DFT results

Within r2SCAN on HSE06 geometries, O on C's site next to interstitial F in 4H-SiC (space group P63mc) (4H polytype, charge 0, spin 1/2, on the quasi-cubic site of C, about Cs symmetry, nucleus: C with 4 Si at 1.87 to 1.89 Å, 4.46 Å from the atom with the most spin, mean of 2 alike) (remark: in a test radical the isotropic part was over 25% off the all-electron value) is found to have a ¹³C Fermi contact term a of 33.6 MHz and a dipolar ¹³C hyperfine coupling constant T (A∥ = a_iso + 2T) of 1.05 MHz.